1. rocksalt vanadium nitride, P = 12 GPa: GW (G0W0@PBEsol) D(E) averaged from about 0.2 eV below to about 0.2 eV above EF 0.807 states/eV per atom, mean magnitude of the group velocity on the Fermi surface 4.542 10⁵ m/s
2. Pd3Sb (Pm-3m, #221): PBEsol D(E) averaged from about 0.2 eV below to about 0.2 eV above EF 0.758 states/eV per atom, mean magnitude of the group velocity on the Fermi surface 3.743 10⁵ m/s, Hill shear modulus 45.57 GPa, Hill Young's modulus EH 125.9 GPa, second-order elastic constant C11 228.3 GPa, second-order elastic constant C12 151.2 GPa